Simulation summary

[one-shot HSE06 on r2SCAN+rVV10 orbitals and geometries] a free-standing (-111) film of 6 cation layers cut from monoclinic (P21/c) ZrO2, with 2 H2O taken up on each face, doped with 2 La for Zr and 1 O vacancy per 44 Å² cell, dopants in the outermost cation layer (remark: not checked against measurements; includes a lasting rearrangement of the host): ΔE_sol(La) (hex. La2O3 in, monoclinic ZrO2 out) = -0.267 eV per La
[one-shot HSE06 on r2SCAN+rVV10 orbitals and geometries] free-standing (010) slab of polar orthorhombic (Pca21) Hf0.5Zr0.5O2 with 6 cation layers, polar axis c, Hf and Zr in alternate planes, 2×1 cell, bare, doped with 1 La for Hf and 1 interstitial H per 53 Å² cell, dopants in the middle layers (remark: not checked against measurements; the doped film is only metastable; includes a lasting rearrangement of the host): energy of solution of hexagonal La2O3 with uptake of H2O and formation of monoclinic HfO2 = -0.245 eV per La
[r2SCAN on r2SCAN+rVV10 geometries] free-standing (111) slab of polar orthorhombic (Pca21) HfO2 with 6 cation layers, P along c, 1 × (+OH⁻ positive face, +H⁺ negative face), 2 La-for-Hf substitution and 1 V_O per 45 Å² surface cell, dopants in the first cation layer at the P-head face (remark: not checked against measurements): ΔE_sol(La) (hex. La2O3 in, monoclinic HfO2 out) = -1.065 eV per La
[one-shot HSE06 on r2SCAN+rVV10 orbitals and geometries] free-standing (101)-oriented anatase TiO2 film (I41/amd, 6 cation layers thick), 2 La_Ti and 1 V_O in a bare 2×1 cell of 39 Å², dopants in the first subsurface cation layer (remark: not checked against measurements): solution energy (taking up hexagonal La2O3 and giving off rutile TiO2) = 0.488 eV per La